DFT results

Within PBEsol, a two-dimensional structure of Ti2Sn2S7Se (+0.8% uniaxial strain along a shortest lattice vector) is found to have an a-axis lattice constant of 6.317 angstrom, a unit-cell edge length b of 6.953 angstrom, an average nearest-neighbor distance of 2.458 angstrom, a distance between the outermost atomic planes of 3.025 angstrom, a minimum first-shell coordination distance d_min of Ti of 2.373 angstrom and a maximum distance from Ti to its first-shell neighbors of 2.630 angstrom. manganese lead bismuth oxide (Mn2Pb5BiO10) (space group I4/mmm, no. 139) was studied in PBE+U, where its a-axis lattice constant equals 5.486 angstrom and its c equals 18.02 angstrom.